DFT results

Sc3AlSe4Te2 (C2) was studied in PBEsol, where its mass density equals 4.793 g cm⁻³, its nearest-neighbor distance averaged over all atoms equals 2.637 angstrom, its unit-cell parameter a equals 6.559 angstrom, its cell length b equals 12.39 angstrom, its length of lattice vector c equals 6.551 angstrom and its ∠(a, c) of the conventional cell equals 107.4 °.
Fe2Au4Pd3 (C2/m) was studied in r2SCAN+rVV10, where its formation enthalpy equals -0.07 eV per atom.
Within PBEsol, Co substituting for Si (CoSi) (site 3 of 4) in tetragonal GeSi7 (P-4m2) (1 in 28) (remark: doubtful: the moment doesn't fit the electron count, so bands are partly filled on this k-mesh) is found to have a calculated gap between the highest occupied and lowest unoccupied levels of 0.000 eV.
tetragonal CaIrGa6 (P4/mmm) was studied in HSE06 (remark: doubtful: it includes the strain energy of another functional's geometry), where its formation enthalpy equals -0.45 eV per atom.
rhombohedral GaAl3P3Bi (R3m) was studied in vdW-DF2, where its formation enthalpy equals -0.49 eV per atom.
Within HSE06, a neutral missing Ta atom (VTa) in hexagonal Ti6TaSiC4 (P-6m2) (48-atom cell) is found to have a density of states N(E) averaged over approximately E_F ± 0.4 eV of 0.296 states/eV per atom.
the hexagonal BaAu5 (10-10) surface (P6/mmm) (16.0 Å film) was studied in r2SCAN, where its nearest-neighbor distance averaged over all atoms equals 2.858 angstrom, its separation of the film's two opposite outermost atomic planes equals 14.73 angstrom and its separation of the closest pair of atoms equals 2.662 angstrom.
Neutral antisite Ti on the Bi sublattice (TiBi) in hexagonal Ti4BiN2S (P-6m2) (32-atom cell) was studied in AM05, where its density of states N(E) averaged over approximately E_F ± 0.4 eV equals 0.576 states/eV per atom.
the fergusonite GdTaO4 (010) surface (C2/c) (16.5 Å film) was studied in r2SCAN, where its E_surf equals 1.43 J/m2.
the monoclinic BeP2 (001) surface (C2/c) (3.7 Å film) was studied in HISS, where its E_surf equals 1.57 J/m2.
Mn substituting for vanadium (Mn(V)) in orthorhombic MgVO3 (Cmcm) (1 in 8) was studied in HSE06, where its ΔE_sub equals 4.59 eV.
Within PBEsol, trigonal Zr3NbGa2C2 (P3m1) is found to have a formation enthalpy of -0.75 eV per atom.
Within PBEsol, tetragonal ZrPbO4 (I41/a) is found to have an elastic tensor component C13 of 94.77 GPa, an elastic tensor component C33 of 255.8 GPa, an elastic tensor component C44 of 29.70 GPa, a ν_VRH of 0.395, a longitudinal wave velocity of the polycrystalline aggregate of 5.167 km s⁻¹ and a polycrystalline shear wave velocity of 2.156 km s⁻¹.
Within HSE06, orthorhombic V11Co (Immm) is found to have a calculated electronic band gap of 0.00 eV.
Within HSE12s, the triclinic Sc5SeS5 (010) surface (P-1) (10.9 Å film) is found to have a calculated electronic band gap of 0.00 eV.
A freestanding sheet of monoclinic Sn2Pt2SSe7 (Cm) (2 layers) was studied in rVV10, where its cleaving energy equals 0.47 J/m2.